At the MS0 level, Sr2FeCuP2 [P-6m2] (remark: not the ground state; doubtful: the cell isn't fully relaxed) shows a total magnetic moment per atom of 0.5 μB per atom. At the Hartree-Fock level, EuCuSF [P4/nmm, No. 129] shows a total magnetic moment per atom of 1.8 μB per atom. According to DFT (PBEsol), FeCo2Ge4 [C2/m, No. 12] ((001) biaxial strain, ε_∥ = +2.4%, ε_⊥ = 0) has a total magnetic moment per atom of 0.1 μB per atom. At the r2SCAN meta-GGA level, CdCoOS [P4/nmm] shows a total magnetic moment per atom of 0.7 μB per atom. According to DFT (PBEsol), ordered MnGe0.5Sn0.5 [P4/mmm, No. 123] (remark: not the ground state) has a total magnetic moment per atom of 0.8 μB per atom. At the DFT-LDA level, NbCoSe2 [P-4m2, No. 115] ((001) biaxial strain, ε_∥ = +3.6%, ε_⊥ = 0) shows a total magnetic moment per atom of 0.1 μB per atom. At the rVV10 level, MgMnSi [P4/nmm] (+1.2% uniaxial strain along [001]) shows a total magnetic moment per atom of 0.6 μB per atom. At the DFT (PBEsol) level, MnMo7 [P4/mmm, No. 123] shows a total magnetic moment per atom of 0.2 μB per atom.